formula & symmetry & system & functional & remark & calculated bandgap energy [eV] \\
\hline
MgCdPb2As4 & I-4 & - & TPSS & - & 0.00 \\
Sn2SeS3 & R-3m & -1.2% biaxial strain in the (0001) plane & HSE06 & - & 1.60 \\
PtF3 & R-3c & - & HSE06 & doubtful: it relaxed to a cell whose proportions differ from the given one's by over 8% & 0.00 \\
FeSbAs & Pmn2₁ & - & PBEsol+DMFT & - & 0.00 \\
InB₃N₄ & P-43m & (111) biaxial strain, ε∥ = +2%, ε⊥ = 0 & RS-DDH & - & 4.68 \\
Ga5BAs6 & Pmm2 & - & HLE17 & - & 0.67 \\
CsKRbBiF6 & R3 & - & rMS-RPBEl & - & 5.25 \\
Sc₃Na₂RbSe₆ & Cm & - & HSE06 & - & 2.34 \\